Calculated properties

formula  symmetry  system  method  remark  maximum local spin moment [μB]
Zr₂Ti₂CrN₅  I4mm  neutral Ti vacancy (site 1 of 2), supercell size: 50 atoms  HSE12s  not the ground state  3.080
Rb₂FeI₄  P2₁  -  GGA-PBEsol  -  3.291
TaTi₂O₆  P4₂/mnm  -  HSEsol  -  0.376
Mg₅CuNi₂O₈  P4/mmm  -  HSEsol  doubtful  1.718
CaGd₂O₄  Fd3̄m  -  HLE17  -  6.641
NpOS  P4/nmm  -  PBEsol+U  -  2.800
CrMnO4  Cmcm  -  DFT-LDA  not the ground state  4.314
RbMnVCl₆(112̄0)  P312  slab thickness = 9.5 Å  HSE  -  4.614
IrNiO₄  -  (001) slab, thickness ≈ 10 Å, indices referred to the ordered cell, N substituted for the outermost O  HSE  -  1.210
MnSbTe  P3m1  2D slab, 2-layer  HISS  -  4.056
copper metasilicate  Pmma  -  LDA+U  not the ground state  0.677
neptunium triiodide(0001)  P6₃/m  slab thickness = 9.1 Å  GGA-PBEsol  not the ground state  3.872
BaMnAs2O8  C2/m  (100) surface, 8.1 Å film  HSE  not the ground state  2.599
Na5CuO2Te  P4/mmm  As substituting for Te, 1 in 4  r²SCAN  -  0.505
strontium stannate  R3̄c  Ag dopant on a Sr site, 25% Ag-doped  GGA-PBEsol  doubtful: the cells may differ in a second way, such as a distortion that only some of them made, so their differences needn't come from the stated change  0.349
L12 MnPd₃(111)  Pm3̄m  slab thickness = 8.9 Å  r²SCAN  -  4.246